Calculated properties

RuGd₃O₆ in Ia-3, No. 206; DFT-r2SCAN; shear modulus 51 GPa; Young's modulus 138 GPa
In4AlN5 in P3m1; DFT-r2SCAN; formation energy -0.33 eV per atom
SnCo₃Si in P4/nmm, No. 129; DFT-r2SCAN; calculated band gap 0.00 eV
Ta₂SbO₇ in C2/c, No. 15; r²SCAN+rVV10; density 8.07 g/cm³; energy above competing phases 50 meV/atom; cohesive energy 6.55 eV/atom
VNbTi₂ in Fm-3m, No. 225; DFT-r2SCAN; volume 16.9 Å³ per atom
Pd₁₈Co₂La₃Si₆ in Immm, No. 71; DFT-r2SCAN; density 9.32 g/cm³; energy above competing phases 44 meV/atom; cohesive energy 4.97 eV/atom; states at Fermi level 0.31 per eV per atom
Sn₂MnHf in Pbam, No. 55; DFT-r2SCAN; net magnetic moment 0.00 μB per atom
Y5Si2 in Pmc21; DFT-r2SCAN; net magnetic moment 0.00 μB per atom